Computed values

Compound & Space group & System & Theory & Remark & Result \\
\hline
manganese tetraboride (MnB$_4$) & Pnnm & - & v2-sregTM & - & mean density of states in a window of roughly ±0.4 eV centred on E$_F$ 0.156 states/eV per atom; degree of spin polarisation around E$_F$ -16.65 %; largest on-site spin moment 0.631 μ_B \\
Ti$_4$Ir$_3$ & P6$_3$/m & neutral carbon interstitial defect (C$_{i}$), simulation box of 28 atoms & r2SCAN+SOC & - & mean density of states in a window of roughly ±0.4 eV centred on E$_F$ 0.664 states/eV per atom \\
In$_3$GaP$_2$As$_2$ & R3m & - & DFT-LDA & - & calculated E$_{gap}$ (HOMO-LUMO) 0.000 eV \\
Fe$_5$Ge & P-3m1 & (11-20)-oriented surface, slab thickness = 8.0 Å & vdW-DF-cx & - & mean density of states in a window of roughly ±0.2 eV centred on E$_F$ 0.966 states/eV per atom; degree of spin polarisation around E$_F$ -26.75 %; largest on-site spin moment 2.543 μ_B \\
SbVO4 & P21/c & - & HISS & not the ground state & magnetic moment 0.33 μB per atom \\
MgLa2Zn & P4/mmm & Zr substituting for La, 1 in 16 & PET-OMat-S (machine-learned potential) & - & substitutional energy 0.87 eV \\
TiPdNi$_2$Ge$_2$ & P4mm & substitutional zinc impurity at the germanium site (Zn$_{Ge}$) (next to 4 Ni, 4 Pd and 1 Ti), 1 of 8 replaced & DFT-LDA & - & mean density of states in a window of roughly ±0.4 eV centred on E$_F$ 0.918 states/eV per atom; net spin magnetic moment per cell 0.001 μ_B; largest on-site spin moment 0.001 μ_B \\
Zr$_4$CN$_3$ & P-3m1 & (11-20)-oriented surface, slab thickness = 4.8 Å & HISS & - & mean density of states in a window of roughly ±0.2 eV centred on E$_F$ 0.540 states/eV per atom \\